Calculated properties

NdNiGe$_{2}$ (#63), (1 3 1)-oriented surface, spin polarisation off by r2SCAN meta-GGA → electron work function 3.93 eV
Ag2CdGeTe4 (I-4) by Meep, on r2SCAN with the gap of HSE06 → wire-grid PER at 248 nm 40.6 dB, transmittance of the wire-grid polariser at a wavelength of 248 nm 43 %
InAl4P5 (I-4), (101) surface by r2SCAN meta-GGA → surface energy γ 1.26 J m-2
K6NaMg7H8F13 (Pmm2) by r2SCAN meta-GGA → E$_{f}$ -2.33 eV/atom
BePd$_{2}$S$_{3}$ (#115) by r2SCAN meta-GGA → average volume per atom 17.4 Å^3/atom
lithium nickel phosphate (LiNiPO$_{4}$) (#62), (0 1 0)-oriented surface by r2SCAN+U → ionization energy 6.28 eV
Pd$_{16}$B$_{3}$ (#15) by r2SCAN, at 300 K with vibrations → phonon-corrected volume V at 300 K from the r2SCAN meta-GGA 14.07 Å^3/atom
ditellurium pentoxide (Te$_{2}$O$_{5}$) (#14) by Boltzmann equation in the hybrid HSE06 → relative coherence contribution to the lattice thermal conductivity at 300 K (BTE, HSE06) 6.18 %, lattice thermal conductivity anisotropy κ$_{max}$/κ$_{min}$ at 300 K (HSE06) 4, smallest eigenvalue of the HSE06 κ$_{l}$ tensor at 300 K 1.93 W/(m·K), mode-averaged phonon linewidth normalized by frequency at 300 K with the HSE06 hybrid functional 1.5 %, HSE06-BTE ⟨κ$_{l}$⟩ at 300 K 5.24 W/(m·K)
Pd2AgSi3Sb2P6 (I-42m), (211) surface by DFT (PBEsol) → surface energy γ 0.92 J m-2
TiW$_{4}$Si$_{3}$ (#140) by r2SCAN meta-GGA → Δω = ω(compressed) − ω$_{0}$ of the highest Raman-active mode at 1% linear compression 22.6 cm⁻¹
BaPb2Co3Ge3O12 (P63) by r2SCAN+U → calculated E$_{gap}$ 3.41 eV
MgH$_{2}$Te$_{2}$ (#164) by r2SCAN+rVV10 → modulus of rigidity 9 GPa, Young's modulus of elasticity 23 GPa